Computed values

[ωB97M-V//ωB97X-D3(BJ)] gaseous Cr(CO)4⁺, sextet, cation of: tetracarbonylchromium (remark: a ground state's spin is unsure): electronic energy of the quartet relative to the sextet = 0.14 eV
[r2SCAN-D4//ωB97X-D3(BJ)] gaseous MoMe(CO), name: carbonyl(methyl)molybdenum: electronic energy of the quartet relative to the sextet = 0.15 eV
[r2SCAN-D4//ωB97X-D3(BJ)] gaseous FeO(OH), name: hydroxooxoiron (remark: the quartet is spin-contaminated, so the true gap may differ much; a ground state's spin is unsure): electronic energy of the quartet relative to the sextet = 0.34 eV
[PBE0-D3(BJ)//ωB97X-D3(BJ)] gaseous FeOBr, name: bromooxoiron (remark: the quartet is spin-contaminated, so the true gap may differ much): electronic energy of the quartet relative to the sextet = 0.35 eV